Computed values

CoSi2 (space group Fm-3m), fluorite-type structure, in tension along [110], other stresses relaxed | DFT-r2SCAN | volumetric strain at a tensile strain of 1% 0.4 % | volumetric strain at a tensile strain of 2.5% 1.1 % | volumetric strain at a tensile strain of 5% 2.4 % | volumetric strain at a tensile strain of 7.5% 3.9 % | volumetric strain at a tensile strain of 10% 5.5 % | volumetric strain at a tensile strain of 12.5% 7.1 %
aluminum nitride (space group #186), periodically ordered alloy containing 1 B_Al per 4 Al lattice sites, wurtzite structure, neutral Al3BN4 cell of symmetry P3m1, B fills whole (0001) planes, in tension along [0001], other stresses relaxed | DFT-r2SCAN | volumetric strain at a tensile strain of 1% 0.6 % | volumetric strain at a tensile strain of 2.5% 1.6 % | volumetric strain at a tensile strain of 5% 3.4 % | volumetric strain at a tensile strain of 7.5% 5.3 % | volumetric strain at a tensile strain of 10% 7.4 % | volumetric strain at a tensile strain of 12.5% 9.6 %